DFT results

[r²SCAN ΔSCF] amorphous InGaZnO4 of low density (4.75 g/cm³), Zn atom (with a share of the trapped electrons; neighbours O at 1.83 and 1.87 Å; nearest metal In at 2.59 Å; 2.25 Å from the defect) at an O vacancy (charge 0; the missing O was bonded to 2 In and 1 Zn; nearest metals In at 1.8 Å, Zn at 2.2 Å, In at 2.5 Å, Ga at 3.3 Å and In at 3.6 Å) (remark: not checked against measurements; a learned potential made the glass; includes a lasting rearrangement of the glass): ΔBE(Zn 2p) relative to the Zn mean in the defect-free film = -0.07 eV